Calculated properties

According to HSE06, Y₄AlZn₅ (space group Amm2, no. 38) (remark: doubtful: it includes the strain energy of another functional's geometry) has a ΔH_mix relative to Y₂Al₃ (Cmcm) and Y₂Zn₃ (Cmcm) of -5.620 meV/atom.
According to rVV10, an isolated sheet of OsOCl₂ (space group Immm, no. 71) (1 ML) has a mean density of states in a window of roughly ±0.2 eV centred on EF of 0.233 states/eV per atom.
At the r2SCAN+SOC level, antimony on the tin site (Sb(Sn)) (site 2 of 3) in SnGe (space group P1̄, no. 2) (1 out of 12) shows a mean density of states in a window of roughly ±0.4 eV centred on EF of 0.169 states/eV per atom.
According to HSE06, a (001) film of Fe4Co3 (about 10 Å thick ({100} on the underlying cubic axes), with Cr for the outermost Fe) has a work function Φ of 4.3 eV.
According to HSE06, an isolated sheet of Sn₂NiF₆ (space group P3̄, no. 147) (2 monolayers) has a largest on-site spin moment of 1.794 μ_B.
At the r2SCAN level, Zr substituting for Y (8-fold site) in Y5Ge3 (space group P63/mcm) (1 in 20) shows a mean density of states in a window of roughly ±0.4 eV centred on EF of 0.574 states/eV per atom.
At the PBEsol level, molybdenum on the chromium site (Mo(Cr)) (6-fold site) in Cr₃AgO₈ (space group P1̄, no. 2) (1 out of 9) (remark: doubtful: it relaxed to a cell whose proportions differ from the given one's by over 8%) shows a cell spin magnetic moment of 4.01 μ_B and a largest on-site spin moment of 2.035 μ_B.
At the HSE06 level, Hg4Po3Te (space group Pm-3m) shows a mean density of states in a window of roughly ±0.4 eV centred on EF of 0.462 states/eV per atom and a ΔH_mix relative to HgPo (Fm3̄m) and HgTe (Fm3̄m) of 3.754 meV/atom.
At the r2SCAN level, the Ru₄NiSi₅(100) surface (space group C2/m, no. 12) (film thickness 17.6 Å) shows a mean density of states in a window of roughly ±0.2 eV centred on EF of 0.432 states/eV per atom.
According to r2SCAN+D3(BJ)-ATM, Sr₄HfTi₃O₁₁ (space group Pm, no. 6) has a calculated VBM–CBM gap of 0.0 eV.
At the LDA level, lanthanum on the titanium site (La(Ti)) in rutile (TiO₂) (25% La substitution) shows a cell spin magnetic moment of 1 μ_B and a largest on-site spin moment of 0.553 μ_B.
According to PET-MAD-S 1.6 (machine-learned potential), BaScAs (space group P4/nmm, no. 129) has an incompressibility of 25 GPa.